We ran r²SCAN on Gd15CuO24 (R-3) and found that its modulus of rigidity (G) is 55 GPa and its tensile modulus is 147 GPa.

We ran r²SCAN on the Ru-Rh compound Ru5Rh7 (P3m1) and found that its modulus of rigidity (G) is 173 GPa and its tensile modulus is 435 GPa.